DFT results

## Si hopping along O-Si⁴⁺-O in amorphous SiO2, model B (around 107: Si-O-Si 143° and 138°) at +8.0% strain
HSE06 (VASP, on relaxed structures, test path: True) results
hop reaction energy (E_FS − E_IS): -2.88 eV
migration barrier E_m: 0 eV

## Tl jump between two O neighbors of Si⁴⁺ in Si(001)/SiO₂ interface model A (site 30, Si-O-Si bond angles of 161° and 154°)
r2SCAN (VASP, on a learned potential's structure) results
hop reaction energy (E_FS − E_IS): 0.0966 eV
migration barrier E_m: 0.437 eV

## B hopping along Si¹⁺-C(for Si¹⁺)-O at a Si(110)/SiO2 interface, model A (entry 29: Si-Si 2.38 Å, Si-O-Si 143°)
PET-MAD (a learned potential) results
hop reaction energy (E_FS − E_IS): 0.294 eV
migration barrier E_m: 0.659 eV

## B diffusion hop along the Si⁰–Sn–O path, with Sn substituting for Si³⁺, in Si(110)/SiO₂ interface model A (entry 1: Si–Si bond length 2.33 Å, Si–O–Si bond angle 125°)
PET-MAD (a learned potential) results
hop reaction energy (E_FS − E_IS): -1.59 eV
migration barrier E_m: 0.591 eV

## O migration path Sn(on Si0)-Si2+-CH₂(on O) (SiO₂/Si(001) interface, model A, entry #11, Si-Si = 2.33 Å, Si-O-Si = 138 deg)
PET-MAD (a learned potential) results
hop reaction energy (E_FS − E_IS): 0.703 eV
migration barrier E_m: 3.20 eV

## Pt hopping along Si⁴⁺-O-Si⁴⁺ in amorphous SiO2, model A (across 2: Si-O-Si 123°)
PET-MAD (a learned potential) results
hop reaction energy (E_FS − E_IS): 0.398 eV
migration barrier E_m: 0.398 eV

## Ga hopping along Ge(for Si³⁺)-O-Si⁴⁺ at a Si(110)/SiO2 interface, model A (across 1: Si-O-Si 125°) at -1.2% strain
DFT-HSE06 results
hop reaction energy (E_FS − E_IS): 1.25 eV
migration barrier E_m: 1.50 eV

## Si⁰–Si²⁺–O migration pathway for oxygen in model B of the interface between (001) silicon and SiO₂ (entry 29: Si–Si = 2.36 Å, Si–O–Si = 143°) with +5.0% applied strain
PET-MAD (a learned potential) results
hop reaction energy (E_FS − E_IS): 5.20 eV
migration barrier E_m: 5.67 eV

## B hopping along O-Si⁴⁺-O at a Si(110)/SiO2 interface, model A (around 19: Si-O-Si 139° and 147°) at -1.2% strain
PET-MAD (a learned potential) results
hop reaction energy (E_FS − E_IS): -0.129 eV
migration barrier E_m: 0.397 eV

## Li jump (charge state +1) along the O-Si⁴⁺-O unit at site 30, with Si-O-Si bond angles of 153° and 157°, in model B of the SiO₂/Si(001) interface
r2SCAN (CP2K, on a learned potential's structure) results
hop reaction energy (E_FS − E_IS): -0.142 eV
migration barrier E_m: 0.268 eV

## O hopping along Si⁰-Si¹⁺-BH(for O) at a Si(111)/SiO2 interface, model E (entry 21: Si-Si 2.38 Å, Si-O-Si 127°) at -1.5% strain with charge +1
PET-MAD (a learned potential) results
hop reaction energy (E_FS − E_IS): -0.750 eV
migration barrier E_m: 0.748 eV

## Al hopping along Si⁰-Ge(for Si³⁺)-O at a Si(110)/SiO2 interface, model A (entry 1: Si-Si 2.33 Å, Si-O-Si 125°)
PET-MAD (a learned potential) results
hop reaction energy (E_FS − E_IS): 0.240 eV
migration barrier E_m: 0.408 eV

## P migration along O-Si⁴⁺-O at the Si(111)/SiO₂ interface under -3.1% strain (model A, around site 20, Si-O-Si angles 140° and 120°)
DFT-HSE06 results
hop reaction energy (E_FS − E_IS): -0.115 eV
migration barrier E_m: 2.55 eV

## O hopping along O-Sn(for Si⁴⁺)-O at a Si(110)/SiO2 interface, model B (around 23: Si-O-Si 139° and 128°)
PET-MAD (a learned potential) results
hop reaction energy (E_FS − E_IS): 0.0947 eV
migration barrier E_m: 0.381 eV

## Si⁰–Si²⁺–O diffusion pathway for sulfur in the +1 charge state at the interface between (001) silicon and SiO₂ (model A, entry 15: Si–Si = 2.34 Å, Si–O–Si = 138°)
PET-MAD (a learned potential) results
hop reaction energy (E_FS − E_IS): 2.40 eV
migration barrier E_m: 3.09 eV

## selenium migrating along Si⁰-Si²⁺-O (entry 21, with 2.35 Å Si-Si bond and 142° Si-O-Si angle) at the model B interface between (001) silicon and SiO₂ at a strain of -1.5%
r2SCAN (CP2K, on a learned potential's structure) results
hop reaction energy (E_FS − E_IS): 2.56 eV
migration barrier E_m: 3.56 eV

## B hopping along Si²⁺-O-Ge(for Si⁴⁺) at a Si(001)/SiO2 interface, model B (across 21: Si-O-Si 150°) at -1.2% strain
PET-MAD (a learned potential) results
hop reaction energy (E_FS − E_IS): -0.779 eV
migration barrier E_m: 0.56 eV

## copper defect of charge +1 moving along an O-Si⁴⁺-O linkage in amorphous SiO₂ (structure B, around site 55, Si-O-Si bridging angles 130° and 135°)
r2SCAN (VASP, on a learned potential's structure) results
hop reaction energy (E_FS − E_IS): 0.626 eV
migration barrier E_m: 0.841 eV

## germanium diffusion via Si⁰–Si²⁺–O at the +2.0% strained Si(001)/SiO₂ interface (model A, entry 3, d(Si–Si) = 2.40 Å, ∠Si–O–Si = 126°)
PET-MAD (a learned potential) results
hop reaction energy (E_FS − E_IS): -0.237 eV
migration barrier E_m: 0.681 eV

## C migration along the NH–Si⁴⁺–NH path (each NH replacing O) at the Si(001)/SiO₂ interface under -1.0% strain (model A, around site 4, Si–O–Si angles of 126° and 162°)
PET-MAD (a learned potential) results
hop reaction energy (E_FS − E_IS): -0.458 eV
migration barrier E_m: 3.87 eV

## B hopping along Si²⁺-N(for O)-C(for Si⁴⁺) at a Si(001)/SiO2 interface, model A (across 21: Si-O-Si 148°)
PET-MAD (a learned potential) results
hop reaction energy (E_FS − E_IS): -0.664 eV
migration barrier E_m: 1.80 eV

## aluminum migrating through the Si⁰-Si³⁺-O linkage of a rough SiO₂/Si(001) interface (entry 15, with Si-Si distance 2.32 Å and Si-O-Si bond angle 138°)
PET-MAD (a learned potential) results
hop reaction energy (E_FS − E_IS): -0.150 eV
migration barrier E_m: 0.762 eV

## O hopping along Ge(for Si⁴⁺)-CH2(for O)-Si⁴⁺ in amorphous SiO2, model G (across 21: Si-O-Si 130°)
PET-MAD (a learned potential) results
hop reaction energy (E_FS − E_IS): -0.980 eV
migration barrier E_m: 2.14 eV

## Be migration along the Si⁰–Si³⁺–O path at the Si(001)/SiO₂ interface (model A, entry 5, Si–Si = 2.33 Å, Si–O–Si = 131°)
PET-MAD (a learned potential) results
hop reaction energy (E_FS − E_IS): -1.16 eV
migration barrier E_m: 0.0748 eV